crystal	symmetry	method	result
C30H38O6	P-1, no. 2	r2SCAN+rVV10	V/N 9 Å^3/atom
Cs2BaHgBr6	P21/c	r2SCAN+rVV10	calculated bandgap energy 2.8 eV
Na2CrSiO4(CO3)	P21/m	r2SCAN+U	mean Bader charge on sodium atoms 0.90 e; mean Bader charge on chromium atoms 2.12 e; mean Bader charge on silicon atoms 3.31 e; mean Bader charge on carbon atoms 2.38 e; mean Bader charge on oxygen atoms -1.37 e
Nb3TeI7	P63mc, no. 186	HSE06	calculated bandgap energy 1.2 eV